Simulation summary

[PBE+U] BaCo3Ir4O12 (barium cobalt iridium oxide) in Im-3: magnetic moment per atom = 0.3 Bohr magnetons per atom
[PBEsol] CoZnO2 in P3m1, P3m1 order with 50% unlike pairs (remark: doubtful): magnetic moment per atom = 0.8 Bohr magnetons per atom
[r2SCAN] Li6Mn2CoO6 (lithium manganese cobalt oxide) in C2/c: magnetic moment per atom = 0.0 Bohr magnetons per atom
[r2SCAN] Na2CoS2O6 in C2/m: magnetic moment per atom = 0.0 Bohr magnetons per atom
[PBE] FeNiTi2O6 (iron nickel titanium oxide) in R3: magnetic moment per atom = 0.6 Bohr magnetons per atom
[AM05] PbV3Ge4 (lead vanadium germanide) in Amm2: magnetic moment per atom = 0.1 Bohr magnetons per atom
[rSCAN] CeRu2Si2 (cerium ruthenium silicide) in I4/mmm, -3% biaxial strain in the (100) plane: magnetic moment per atom = 0.0 Bohr magnetons per atom
[PBEsol] Gd2SiWO8 in I-4, at 4 GPa: magnetic moment per atom = 1.2 Bohr magnetons per atom